{"compound": "AlRh", "space_group": "P3m1", "method": "r2SCAN", "ρ_0λ within the basal plane [10⁻¹⁶ Ω m²]": 5.817, "(ρλ)_c [10⁻¹⁶ Ω m²]": 20.83}
{"compound": "N2NbV", "space_group": "P-6m2", "method": "PBEsol", "elastic modulus C13 [GPa]": 152.3, "elastic modulus C33 [GPa]": 852.6, "elastic modulus C44 [GPa]": 243.6, "isotropic Poisson ratio (VRH)": 0.218, "longitudinal wave speed c_L in a polycrystal [km s⁻¹]": 9.376, "shear sound speed (polycrystalline) [km s⁻¹]": 5.630}
{"compound": "Hg4TeSe3", "space_group": "P-43m", "method": "PET-OMAD-S (machine-learned potential)", "shear sound speed (polycrystalline) [km s⁻¹]": 1.305, "θ_D from elastic constants [K]": 140.6}
{"compound": "GaN2Y", "space_group": "P-4m2", "system": "-0.75% biaxial strain in the (110) plane", "method": "LAK", "CBM effective mass [m0]": 0.24}